Calculated properties

r2SCAN+rVV10 with HSE06 band edges run on GaIn7P8 (space group #216), P_{Ga} center, at the defect's most favorable μ limit (remark: further charges may be stable) finished: midgap formation energy = 1.59 eV
r2SCAN run on Co17Y2(10-11) slab (space group #166), terminated by a half-occupied layer of Co, with YCo2 beneath finished: Co magnetic moment (topmost sites, within atomic spheres) = 2.05 μ_B
HSE06 run on SnHgTl2Se4(100) slab (space group #121), terminated by 2 Se, with Tl2HgSn beneath, from the bulk band edges finished: conduction band minimum below the vacuum level = 4.34 eV
r2SCAN run on NiTmSi2(001) slab (space group #63), NiTmSi2-terminated, with NiTmSi2 beneath finished: mean tensile surface stress (τ11 + τ22)/2 = 2.6 N/m